Computed values

When [In(NH3)(OH)(H2O)4]2+ (solvent: water) (octahedral, singlet) is calculated with B3LYP-D4/C-PCM with 12 explicit outer waters, the mean indium–ammonia bond length is 2.241 Å, the ⟨r(In–O_OH)⟩ is 2.120 Å, the mean In–O(water) bond distance is 2.235 Å, the H-bond count with outer waters (solute as donor) is 10 and the n_HB accepted from outer-shell waters is 4.